Calculations on the (100) surface of CoTi2Ge2 (space group P4/mbm) (6.1 Å film) with r²SCAN+rVV10 yield a density of states within about 0.2 eV of the Fermi energy of 1.008 states/eV per atom.

Calculations on a (100)-oriented Ca2PtAu surface (space group P2_1/m, No. 11) (thickness t = 10.8 Å) with optB88-vdW (remark: doubtful) yield a density of states within about 0.2 eV of the Fermi energy of 0.378 states/eV per atom.

Calculations on a (10-10)-oriented Y2Pt4InGa surface (space group P-3m1, No. 164) (thickness t = 7.7 Å) with GGA-PBEsol (remark: doubtful) yield a density of states within about 0.2 eV of the Fermi energy of 0.473 states/eV per atom.

Calculations on the (111) surface of Ti3Sb (space group Pm-3m) (11.8 Å film) with GGA-PBEsol yield a density of states within about 0.2 eV of the Fermi energy of 1.377 states/eV per atom.

With DFT-LDA, we obtain for a (10-10)-oriented Zr3Co2Cu3 surface (space group P-62m, No. 189) (thickness t = 5.7 Å) a density of states within about 0.2 eV of the Fermi energy of 0.911 states/eV per atom.

With GGA-PBEsol, we obtain for a (100) film of SrPd2Si2 (about 8 Å thick, with Zn for the outermost Pd) a density of states within about 0.2 eV of the Fermi energy of 0.386 states/eV per atom.

Calculations on a (100)-oriented LuAu4 surface (space group I4/m, No. 87) (thickness t = 9.9 Å) with BEEF-vdW yield a density of states within about 0.2 eV of the Fermi energy of 0.384 states/eV per atom.

With r2SCAN meta-GGA, we obtain for a (100)-oriented Rb2NaHgF6 surface (space group I4/m, No. 87) (thickness t = 6.1 Å) a density of states within about 0.2 eV of the Fermi energy of 1.103 states/eV per atom.

Calculations on a (100)-oriented SrAuZnSi2 surface (space group I-4m2, No. 119) (thickness t = 4.3 Å) with r2SCAN meta-GGA yield a density of states within about 0.2 eV of the Fermi energy of 0.296 states/eV per atom.

With HISS, we obtain for a (110)-oriented PdAgZn2 surface (space group Fm-3m, No. 225) (thickness t = 8.7 Å) (remark: doubtful) a density of states within about 0.2 eV of the Fermi energy of 0.280 states/eV per atom.

Calculations on a (11-20)-oriented WC-type HfS surface (thickness t = 6.7 Å) with r²SCAN+SOC yield a density of states within about 0.2 eV of the Fermi energy of 0.545 states/eV per atom.

With r²SCAN+SOC, we obtain for Ta5W4Pd (space group P4/mmm, No. 123) a density of states within about 0.2 eV of the Fermi energy of 0.708 states/eV per atom.

Calculations on the (001) surface of Mo3Al2C (space group P4132) (3.4 Å film) with GGA-PBEsol yield a density of states within about 0.2 eV of the Fermi energy of 0.851 states/eV per atom.

Calculations on the (100) surface of WCoNi2 (space group I4/mmm) (7.0 Å film) with r2SCAN meta-GGA (remark: doubtful: the cells may be in different spin or electronic states, so their differences needn't come from the stated change) yield a density of states within about 0.2 eV of the Fermi energy of 1.098 states/eV per atom.

Calculations on a (100)-oriented Mg7InSn2 surface (space group I4/mmm, No. 139) (thickness t = 9.6 Å) with WC yield a density of states within about 0.2 eV of the Fermi energy of 0.320 states/eV per atom.

Calculations on a (110)-oriented Sr2MgZn surface (space group P4/mmm, No. 123) (thickness t = 11.0 Å) with rev-vdW-DF2 (remark: doubtful) yield a density of states within about 0.2 eV of the Fermi energy of 0.932 states/eV per atom.

With DFT-LDA, we obtain for a (001)-oriented MgTi4O8 surface (space group F-43m, No. 216) (thickness t = 12.6 Å) a density of states within about 0.2 eV of the Fermi energy of 0.399 states/eV per atom.

With r²SCAN+rVV10, we obtain for La2NiSn4 (space group Amm2, No. 38) a density of states within about 0.2 eV of the Fermi energy of 0.437 states/eV per atom.

With GGA-PBEsol, we obtain for a (100)-oriented Ni2AuCu surface (space group I-4m2, No. 119) (thickness t = 5.5 Å) a density of states within about 0.2 eV of the Fermi energy of 1.383 states/eV per atom and a largest local magnetic moment (spin contribution) of 0.544 μB.

Calculations on the (100) surface of YNiAl2 (space group Cmmm) (8.3 Å film) with r2SCAN meta-GGA yield a density of states within about 0.2 eV of the Fermi energy of 0.709 states/eV per atom.

With TM, we obtain for a nanosheet of TaWS2Se2 (space group Cm, No. 8) (3-layer slab) a density of states within about 0.2 eV of the Fermi energy of 0.468 states/eV per atom.

With rVV10, we obtain for a sheet of TiSe2 (space group R-3m) (2 layers) a density of states within about 0.2 eV of the Fermi energy of 0.307 states/eV per atom.

With HISS, we obtain for a (110)-oriented NiAu5In4 surface (space group C2/m, No. 12) (thickness t = 11.8 Å) a density of states within about 0.2 eV of the Fermi energy of 0.331 states/eV per atom.

With PBEsol+U, we obtain for the (100) surface of rutile VO2 (space group P42/mnm) (11.3 Å film) a density of states within about 0.2 eV of the Fermi energy of 0.212 states/eV per atom, a spin polarisation in the vicinity of the Fermi level of 100 % and a largest local magnetic moment (spin contribution) of 1.433 μB.

With GGA-PBEsol, we obtain for the (001) surface of WRu12 (space group Im-3) (10.7 Å film) a density of states within about 0.2 eV of the Fermi energy of 1.243 states/eV per atom.

Calculations on a slab model of the (010) surface of TiW2NbO8 (~10 Å thick, indexed on the ordered crystal's axes) with optPBE-vdW yield a density of states within about 0.2 eV of the Fermi energy of 0.587 states/eV per atom.

Calculations on VW (space group P4/nmm, No. 129) with r2SCAN meta-GGA yield a density of states within about 0.2 eV of the Fermi energy of 0.870 states/eV per atom and an average Fermi velocity of 5.002 10⁵ m/s.

Calculations on a (110)-oriented TiTa2Ru5Al2 surface (space group P4/mmm, No. 123) (thickness t = 8.7 Å) with r2SCAN meta-GGA yield a density of states within about 0.2 eV of the Fermi energy of 0.647 states/eV per atom.

With GGA-PBEsol, we obtain for a (10-11)-oriented Ag2Cu3 surface (space group R-3m, No. 166) (thickness t = 7.0 Å) (remark: doubtful) a density of states within about 0.2 eV of the Fermi energy of 0.309 states/eV per atom.

Calculations on the (10-10) surface of Sc3NiAl5 (space group P-62m) (17.3 Å film) with SG4 yield a density of states within about 0.2 eV of the Fermi energy of 0.596 states/eV per atom.

Calculations on a (110)-oriented Ti5WMn4 surface (space group P4/mmm, No. 123) (thickness t = 8.4 Å) with r2SCAN meta-GGA (remark: doubtful) yield a density of states within about 0.2 eV of the Fermi energy of 0.991 states/eV per atom, a spin polarisation in the vicinity of the Fermi level of -32.04 % and a largest local magnetic moment (spin contribution) of 3.294 μB.

Calculations on a slab model of the (100) surface of Zr4N5 (~11 Å thick) with DFT-LDA yield a density of states within about 0.2 eV of the Fermi energy of 0.156 states/eV per atom.